{"formula": "distorted, bare (100) slab of cubic TaN", "case": "surface Ta atom (bonded to 5 N, and to C of the adsorbate; 0.5 Å below the adsorbate-free surface's top heavy atom) beside reacted acetylacetone (enol) (split into C5H7O (on Ta) and OH (on Ta)), adsorption density 0.65 nm⁻²", "xc": "PBEsol ΔSCF on r2SCAN+rVV10 geometries", "remark": "its lab check passed, but had no case like this; the thin slab distorts; the surface is metastable, as it has a lower form; the slab is probably too thin, so it may be 0.4 eV off; its calibration, in a metal, may not carry over; other products may be lower", "core-level Ta 4f7/2 binding energy (from the Fermi level, calibrated to one measured line) [eV]": 23.34}
{"formula": "α-cristobalite SiO2(101) with 4.9 single silanols per nm²", "case": "Ta atom (in C8H24N4Ta; bonded to 4 N, and to O of the surface) of the adsorbed product of the step O-H* + Ta(NMe2)5 → O-Ta(NMe2)4* + HNMe2, coverage 0.61 per nm²", "xc": "r2SCAN ΔSCF on r2SCAN+rVV10 geometries", "remark": "its lab check passed, but had no case like this; its calibration, in a metal, may not carry over; the product may have lower forms; less sure for a transition metal in a compound", "core-level Ta 4f7/2 binding energy (from the vacuum level of the adsorbate-free surface, calibrated to one measured line) [eV]": 30.29}